UPa₃Rb₃N₈ (R3̄m, #166) / r²SCAN / in-plane (ab) hole effective mass: 1.2 m_0 / mh* along c: 6.4 m_0
GaFe₃Ti₂ (P6₃/mmc, #194) / r²SCAN / computed energy band gap: 0.00 eV
CdRh₂Th (P4/mmm, #123) / r²SCAN / D(EF): 0.23 per eV per atom
Ta₆CN (P3̄1c, #163) / r²SCAN / mean ε2 over 800–2500 nm (interband only, no Drude term): 39
CdKSeF (P6₃mc, #186) / HSE06 / computed lowest direct bandgap: 2.57 eV / computed E_gap with SO coupling: 2.45 eV / computed direct band gap with SOC: 2.45 eV
Ga₂Ni₃La (P6/mmm, #191) / r²SCAN / unscreened plasma frequency: 3.84 eV / √⟨v_F²⟩: 4.15 ×10⁵ m/s / ρ0λ product: 14.8 ×10⁻¹⁶ Ω m² / minimum plasma frequency: 2.51 eV / ωp,max: 5.62 eV / resistivity–mean free path product along the best axis: 7.42 ×10⁻¹⁶ Ω m²
PuLi₂O₄ (Pnma, #62) / r²SCAN+U / energy separation between the spin-up and spin-down valence band maxima: 0.69 eV / CBM offset between the two spin channels: 0.92 eV
La3Ni8Cu (R3m) / r²SCAN / unscreened Drude plasma energy: 1.86 eV / lowest principal unscreened plasma frequency: 1.69 eV / first (lowest) plasmon energy: 11.48 eV / fraction of incident sunlight absorbed by an opaque specimen: 41 % / visible light transmittance of a 10 nm film: 20 % / energy width ΔE of the hyperbolic window: 0.00 eV
SmCu4Al8 (I4/mmm) / r²SCAN / 5d-projected electron count per Sm site in the occupied bands: 2.7 / samarium 5d band centre (filled states only, Fermi level at zero): -2.85 eV / 3d-projected electron count per Cu site in the occupied bands: 9.7 / copper 3d band centre (filled states only, Fermi level at zero): -4.36 eV / 3p-projected electron count per Al site in the occupied bands: 2.3 / aluminum 3p band centre (filled states only, Fermi level at zero): -4.38 eV
WH₂Br₆ (C2/c, #15) / r²SCAN+U+rVV10 / E_hull: 15 meV/atom / density: 4.63 g/cm^3
BiMgBaI (R3̄m, #166) / r²SCAN+rVV10 / computed direct band gap with SOC: 1.15 eV
NdCo2Ge2 (I4/mmm) / r²SCAN / first-neighbor distance r(Co–Ge): 2.35 angstrom / first-neighbor distance r(Nd–Ge): 3.19 angstrom
InNi₄Y₄ (C2/m, #12) / r²SCAN / shear modulus: 18.6 GPa / elastic modulus: 51.9 GPa / Poisson's coefficient ν: 0.40 / density: 6.47 g/cm^3 / bulk modulus B: 82.2 GPa / universal anisotropy index A^U: 2.8
Ni₃YP₂ (C2/m, #12) / r²SCAN / CIELAB lightness L*: 72 / redness (a*): 1 / CIE b*: 3 / CIELAB chroma C*: 3
Na2SnBr5 (Cmcm) / r²SCAN+rVV10 / reflectivity (450 nm): 10 % / reflectivity (550 nm): 10 % / reflectivity (633 nm): 11 % / reflectivity (650 nm): 11 %
Ti₂Mn₆Ca₇SrO₂₃ (P1, #1) / r²SCAN+U / Js: 0.54 T / spin polarization of the density of states at the Fermi level: 100 %